First-principles data

LaTaN2 (space group #166)
functional: r2SCAN meta-GGA
nearest neighbours (Ta–N): 2.18 Å
nearest neighbours (La–N): 2.62 Å

La3Ni7Si4 (space group #12)
functional: r2SCAN meta-GGA
nearest neighbours (Ni–Si): 2.30 Å
nearest neighbours (La–Ni): 2.89 Å

PdIn6Sn2 (space group #38)
functional: r2SCAN meta-GGA
nearest neighbours (Pd–In): 2.81 Å
nearest neighbours (In–Sn): 2.96 Å

Hf4Co3Al16 (space group #123)
functional: r2SCAN meta-GGA
nearest neighbours (Co–Al): 2.27 Å
nearest neighbours (Al–Al): 2.57 Å
nearest neighbours (Hf–Al): 2.89 Å

Sc6Fe5Al7 (space group #193)
functional: r2SCAN meta-GGA
nearest neighbours (Fe–Fe): 2.41 Å
nearest neighbours (Fe–Al): 2.53 Å
nearest neighbours (Sc–Al): 2.99 Å

Nb5Fe (space group P4/mmm)
functional: r2SCAN meta-GGA
nearest neighbours (Nb–Fe): 2.74 Å
nearest neighbours (Nb–Nb): 2.83 Å

NpBr3 (space group #176)
functional: r2SCAN+U
nearest neighbours (Np–Br): 3.06 Å

K2S3O6 (space group #62)
functional: r2SCAN meta-GGA
nearest neighbours (S–O): 1.46 Å
nearest neighbours (S–S): 2.09 Å
nearest neighbours (K–O): 2.67 Å

Ti2NiGe2 (space group #12)
functional: r2SCAN meta-GGA
nearest neighbours (Ni–Ge): 2.26 Å
nearest neighbours (Ti–Ge): 2.61 Å

YIrZn (space group #62)
functional: r2SCAN meta-GGA
nearest neighbours (Ir–Zn): 2.60 Å
nearest neighbours (Y–Ir): 2.91 Å

PrDyS3 (space group Pnma)
functional: r2SCAN meta-GGA
nearest neighbours (Dy–S): 2.75 Å
nearest neighbours (Pr–S): 2.85 Å

CaCo(PO4)2 (space group #12)
functional: r2SCAN+U
nearest neighbours (P–O): 1.53 Å
nearest neighbours (Co–O): 1.84 Å
nearest neighbours (Ca–O): 2.35 Å

Co2IrPt (space group #166)
functional: r2SCAN meta-GGA
nearest neighbours (Co–Ir): 2.60 Å
nearest neighbours (Co–Pt): 2.65 Å

Cu2TiSn (space group #59)
functional: r2SCAN meta-GGA
nearest neighbours (Cu–Cu): 2.53 Å
nearest neighbours (Cu–Sn): 2.63 Å
nearest neighbours (Cu–Ti): 2.71 Å

V5Ni2Rh5 (space group #12)
functional: r2SCAN meta-GGA
nearest neighbours (V–Ni): 2.37 Å
nearest neighbours (V–V): 2.41 Å
nearest neighbours (V–Rh): 2.50 Å

La2PN4 (space group Pnma)
functional: r2SCAN meta-GGA
nearest neighbours (P–N): 1.62 Å
nearest neighbours (La–N): 2.42 Å